DFT results

## TlMnCl3 in Pnma
HSE12s results
net magnetization: 1.00 μB/atom

## RuNi2Cu2(11-20) in R-3m, slab thickness = 6.4 Å
DFT-r2SCAN results
net magnetization: 0.31 μB/atom

## Nb4CrN5(100) in I4/m, slab thickness = 10.3 Å
DFT-r2SCAN results
net magnetization: 0.35 μB/atom

## MnAlSi(110) in I4mm, slab thickness = 10.6 Å
DFT-r2SCAN results
remark: doubtful
net magnetization: 0.27 μB/atom